Si(100)-p(2×2) + 13.5 N/nm², adsorbed on the bare buckled-dimer surface, reaction NH3(g) → N(surface) + 3/2 H2(g), 1.18 nm² cell by rev-vdW-DF2//r²SCAN+rVV10 (remark: r2SCAN+rVV10 missed its lab check on metals; a rebuilt layer, which a real surface needn't reach) => mean differential reaction energy over the range from zero to this coverage -0.68 eV